Computed values

crystal & space group & system & method & remark & result \\
\hline
hafnium zirconium oxide HfZrO$_{4}$ & Pc, No. 7 & N-F pair ($\mathrm{N_{O}}$–$\mathrm{F_{O}}$), polar orthorhombic, alternating Hf and Zr (001) layers, +1 charge state, spin 1/2, occupying the O site coordinated by 1 Hf and 2 Zr (average distance 2.11 Å) and the O site coordinated by 2 Hf and 1 Zr (average distance 2.11 Å), near-C1 point symmetry & HSE06 & this charge is never the stable one & net spin on all the F atoms 0.00 electrons; net spin on all the Hf atoms -0.01 electrons; net spin on all the N atoms 0.84 electrons; net spin on all the O atoms 0.17 electrons; net spin on all the Zr atoms -0.01 electrons \\
polar orthorhombic HfO$_{2}$ & Pca2$_{1}$, No. 29 & La-F pair ($\mathrm{La_{Hf}}$–$\mathrm{F_{O}}$), net charge +1, electron spin 1/2, host O site with 3 bonds to Hf averaging 2.10 Å, symmetry close to C1 & HSE06 & a lower, rearranged state exists; the electron may be partly the host's own & net spin on all the F atoms 0.00 electrons; net spin on all the Hf atoms -0.02 electrons; net spin on all the La atoms 0.03 electrons; net spin on all the O atoms 0.99 electrons \\
α-quartz SiO$_{2}$ & P3$_{2}$21, No. 154 & F-Zr pair ($\mathrm{F_{i}}$–$\mathrm{Zr_{Si}}$), spin-1/2 center with charge 0 and roughly C1 symmetry & PBEsol on HSE06 geometries & - & net spin on all the F atoms 0.26 electrons; net spin on all the O atoms 0.76 electrons; net spin on all the Si atoms -0.01 electrons; net spin on all the Zr atoms -0.01 electrons \\
monoclinic ZrO$_{2}$ & - & Hf-F pair ($\mathrm{Hf_{Zr}}$–$\mathrm{F_{O}}$), net charge 0, electron spin 1/2, host O site with 3 bonds to Zr averaging 2.09 Å, symmetry close to C1 & PBEsol on HSE06 geometries & - & net spin on all the F atoms 0.04 electrons; net spin on all the Hf atoms 0.00 electrons; net spin on all the O atoms 0.28 electrons; net spin on all the Zr atoms 0.68 electrons \\